rhombohedral Au2Sr3 [R-3], r2SCAN-relaxed structure / PBEsol + Boltzmann transport with a constant relaxation time (remark: the same calculation in r2SCAN missed its lab check on Hall coefficients for a constant mean free path; the mean Hall coefficient's sign depends on the scattering that is assumed) / ordinary weak-field Hall coefficient at 295 K (negative if electron-like) (field along a): -0.362 ×10⁻¹⁰ m³/C / ordinary weak-field Hall coefficient at 295 K (negative if electron-like) (field along c): 4.76 ×10⁻¹⁰ m³/C / ordinary weak-field Hall coefficient at 295 K (negative if electron-like) (averaged over directions): 1.35 ×10⁻¹⁰ m³/C
bare Ru(0001), reaction [C4H10O3P]H* + Hf(MeCp)2Me(OMe) → [C4H10O3P]Hf(MeCp)2(OMe)* + CH4 (Hf(MeCp)2Me(OMe) = methoxo(methyl)bis(methylcyclopentadienyl)hafnium) at a full inhibitor layer of butylphosphonic acid (bound by BuPO3H2 → PC4H10O3* + ½ H2; 5.7 per nm²), less one molecule per cell,, 1.57 nm² cell / optB88-vdW//r2SCAN+rVV10 (remark: not checked against measurements; from a constrained structure, not a true saddle; the reference layer relaxed to a lower form) / transition-state energy (relative to the separated reactants): 2.97 eV / activation barrier (from the adsorbed state): 4.05 eV
SiI4* → SiI3* + I* on the Si-terminated tetragonal MoSi2(112) surface / r2SCAN+rVV10//rev-vdW-DF2 (remark: the same calculation in rev-vdW-DF2 missed its lab check; the saddle is mainly another motion than the bond's breaking) / energy of the transition state relative to the gas-phase reactant: -1.21 eV
complexation of [VO2Cl(H2O)3] by Cl⁻ in water that consumes H⁺ and yields [VOCl2(OH)(H2O)2] plus H2O / ωB97M-V/SMD//B3LYP-D4 with 12 explicit outer waters (remark: not checked against measurements, and ωB97M-V/SMD's mean absolute error on binding constants is 1.8 log units; a species may have a lower form) / log10 of the equilibrium constant at 25 °C: -2.8 / standard Gibbs energy of reaction at 25 °C: 16.0 kJ/mol
ZB InAs / GGA-PBEsol / lattice constant a: 6.123 Å [measured: a = 6.04 Å (zincblende, 293 K)]
vacant Si site near the interface between a pseudomorphic Si0.75Ge0.25 layer and its Si(001) substrate, 4.8-Å depth into Si0.75Ge0.25 relative to interface 1, bonded to 4 Si atoms / TASK (remark: one site in one model; one charge is only metastable; the defect moves or rebonds away from this site; includes a wider rearrangement of the stack; the same calculation in HSE06 missed its lab check) / transition level above valence band of Si0.75Ge0.25 (+2/0): -0.31 eV / transition level above valence band of Si0.75Ge0.25 (+1/0): -0.34 eV
a-Al2O3 with a surface OH coverage of 7.2 per nm², SiH2Cl2 adsorbed, supercell area of 1.11 nm² / transition-state theory on rev-vdW-DF2//r2SCAN+rVV10 (remark: not checked against measurements; includes a surface proton's move; one patch of a glass that a learned potential made; the slab has a lower form) / Arrhenius activation energy of molecular desorption (250 °C): 0.79 eV / log10 of the rate constant of molecular desorption in s⁻¹ (150 °C): 8.0 / log10 of the rate constant of molecular desorption in s⁻¹ (250 °C): 9.8 / log10 of the rate constant of molecular desorption in s⁻¹ (350 °C): 11.1 / log10 of the rate constant of molecular desorption in s⁻¹ (450 °C): 11.9
gaseous TiF2, name: titanium difluoride / ωB97X-D3(BJ) / harmonic wavenumber (mode 1 of 3 in ascending order): 119 cm-1 / harmonic wavenumber (mode 2 of 3 in ascending order): 622 cm-1 / harmonic wavenumber (mode 3 of 3 in ascending order): 734 cm-1
amorphous InGaZnO4 quenched at 3 K/ps, O atom (bonded to 2 Ga and 1 Zn; 3.21 Å from the defect) at interstitial H (charge -1; as H on metal; nearest metals Ga at 1.6 Å, Zn at 1.8 Å, Zn at 2.5 Å, Ga at 2.6 Å and Zn at 2.7 Å) / LAK on r2SCAN geometries (remark: such values missed their lab check; a learned potential made the glass; usually not the lowest form at this charge) / quadrupole coupling C_Q of ¹⁷O: 5.37 MHz
Cl-capped silicon (100)-(2×1) surface, one Cl on each atom of the dimers, GeH4 adsorbed, supercell area of 1.18 nm² / optB88-vdW//r2SCAN+rVV10 (remark: not checked against measurements) / molecular adsorption energy (negative if bound): -0.19 eV
pair of identically oriented InSe monolayers stacked as AbbA BccB, ε_biaxial = +1%, registry given bottom first, anions in caps / LDA (remark: not checked against measurements) / interlayer spacing between the facing atomic planes: 2.843 Å / electrostatic potential step (vacuum above minus below): -7.8 mV / interlayer shear mode of rigid layers: 14.8 cm-1 / interlayer breathing mode of rigid layers: 25.2 cm-1 / mean electrostatic potential at the upper layer's atoms minus the lower's: -10.3 mV
amorphous phase of In-Ga-Zn-O with 5:1:6 cation stoichiometry, O vacancy (charge +1; the missing O was bonded to 1 In, 1 Ga and 2 Zn; nearest metals Ga at 1.6 Å, In at 2.1 Å, Zn at 2.2 Å, Zn at 2.9 Å and Zn at 2.9 Å) / HSE06 (remark: not checked against measurements; a learned potential made the glass; it may ionize in a larger cell) / energy relative to the mean of the two neighbouring charge states (positive if this form is never stable): 0.75 eV
halite-type Al0.75Sc0.25N with indium replacing 16.7% of the host cations, stress-free, Al28Sc12In8N48 SQS supercell, one configuration / r2SCAN+rVV10 / effective coordination number of N: 5.6 / mean bond length of N: 2.119 Å
Si2N2O [Cmc21], N on O's site next to a vacancy of O, charge +2, spin 1/2, about Cs symmetry, nucleus: N with 2 Si at 1.68 Å, part of the defect and with the most spin / r2SCAN on HSE06 geometries (remark: in a test radical the isotropic part was over 25% off the all-electron value) / isotropic ¹⁴N hyperfine coupling a: 48.1 MHz / axial ¹⁴N hyperfine coupling b (A∥ = a + 2b): 36.3 MHz
gas-phase reaction [CdI2]2 → 2 CdI2 / r2SCAN-D4//PBE0-D3(BJ) (remark: not checked against measurements) / dissociation enthalpy at 298 K: 82.2 kJ/mol
aqueous Si–O scission in a Si(OSiH3)2F-OSiH3 cluster used to model SiO2 (H2O as the attacking species, ethylenediamine as the promoter), associative pathway, 3 additional explicit waters, etchant concentration 1 mol/L / ωB97M-V/SMD//B3LYP-D4 (remark: this method missed its lab check) / Gibbs energy barrier at 25 °C (largest rise from the reactants or any minimum reached first): 42.2 kJ/mol / log10 of the Eyring rate per bond in s⁻¹ (25 °C, 1 mol/L of etchant): 5.4
amorphous In-Ga-Zn oxide (In:Ga:Zn = 5:1:3), O atom (bonded to 3 In; 2.64 Å from the defect) at interstitial H (charge -1; as H on metal; nearest metals In at 1.8 Å, In at 2.1 Å, Zn at 2.3 Å, In at 3.2 Å and In at 3.3 Å) / r²SCAN (remark: not checked against measurements; a learned potential made the glass; usually not the lowest form at this charge; includes a lasting rearrangement of the glass; without the cell's charged background, about 0.2 eV higher per unit of positive charge; with the core hole its sign may differ) / initial-state O 1s binding-energy shift (relative to its element's mean in the defect-free film): -0.41 eV / initial-state O 1s binding-energy shift (relative to the same atom without the defect): -0.02 eV
4H-SiC [P63mc], Te on C's site, 4H polytype, quasi-cubic (k) C site, charge +2, no free-carrier scattering, 1e20 defects/cm³ / PBEsol (partly with r2SCAN force constants) + T-matrix and Boltzmann transport (remark: the same calculation in r2SCAN missed its lab check on dopants that give free carriers; the defect's scattering is probably a little low; from a small supercell, whose images affect the defect strongly) / mean phonon-defect scattering rate from the force-constant change alone (2 THz): 0.12 ns⁻¹ / mean phonon-defect scattering rate from the force-constant change alone (3 THz): 0.69 ns⁻¹ / mean phonon-defect scattering rate from the force-constant change alone (4 THz): 3.2 ns⁻¹ / mean phonon-defect scattering rate from the force-constant change alone (6 THz): 52 ns⁻¹ / mean phonon-defect scattering rate from the force-constant change alone (8 THz): 140 ns⁻¹ / mean phonon-defect scattering rate from the force-constant change alone (12 THz): 96 ns⁻¹
the gas-phase dissociation Cu(acac)(C2H4) → Cu(acac) + C2H4, acac: acetylacetonato / ωB97M-V//ωB97X-D3(BJ) (remark: not checked against measurements) / bond dissociation energy at 0 K: 1.49 eV
anatase TiO2 with 1 Mg for Ti and 1 O vacancy in 16 formula units, lowest arrangement found, stress-free, space group Pm, the ideal anatase cell's axes a ≤ b / GGA-PBEsol (remark: not checked against measurements) / lattice constant a: 3.759 Å / lattice constant b: 3.796 Å / lattice constant c: 9.683 Å / volume per formula unit: 34.54 Å³ / largest deviation of a cell angle from 90°: 0.3 degrees
the gas-phase reaction BMe2(NH2) → BMe(NH2) + Me / ωB97M(2)//PBE0-D3(BJ) (remark: not checked against measurements) / bond dissociation enthalpy at 298 K: 439.6 kJ/mol
gas-phase reaction GaCl(OiPr)2 → GaCl(OiPr) + OiPr / ωB97M-V//PBE0-D3(BJ) (remark: not checked against measurements) / bond dissociation enthalpy at 298 K: 366.0 kJ/mol / Gibbs energy of reaction at 298 K and 1 bar: 309 kJ/mol / Gibbs energy of reaction at 500 K and 1 bar: 268 kJ/mol / Gibbs energy of reaction at 700 K and 1 bar: 227 kJ/mol
AlN (wurtzite), Y content 16.7% of all cation sites, adjacent basal planes filled in turn by Y, no applied stress or strain, modeled with an Al40Y8N48 cell / r2SCAN+rVV10 / static permittivity perpendicular to c (at fixed strain): 9.61 / static permittivity along c (at fixed strain): 10.10
gas-phase dissociation c-C6H12 → C6H11 (SMILES [CH]1CCCCC1) + H, parent molecule: cyclohexane / ωB97M-V//ωB97X-D3(BJ) (remark: not checked against measurements) / bond dissociation energy at 0 K: 4.17 eV